At the r2SCAN level, the (100) surface of Sr2RuO5 in Pnma (ending in 2 O over Sr (out of SrRu), O, Ru (out of SrRu) and SrO) shows a direction-averaged surface stress (tensile positive) of 0.7 N/m.
According to HSE06, a Ge monovacancy (VGe) in alpha-quartz GeO2 in P3121 (remark: v_Ge(-4) may not be converged; v_Ge can rearrange into a lower defect) has a metastable transition level (3−/4−) above E_v of 4.19 eV and a metastable transition level (3−/4−) below E_c of 1.27 eV.
According to DD-RSH-CAM, a Nb dopant on a Si site (NbSi) in As3PSi2Zn2 in C2 has a donor level (1+/0) above E_v of 0.43 eV, a donor level (1+/0) below E_c of 1.37 eV, an acceptor level (0/1−) above E_v of 1.23 eV and an acceptor level (0/1−) below E_c of 0.57 eV.
At the r2SCAN with HSE06 band edges level, Mg on Ga's site in Ga3AlN4 in P-43m (remark: further charges may be stable) shows an unpaired electron number in the q = 0 state of 1 and an unpaired electron number in the q = -1 state of 0.00.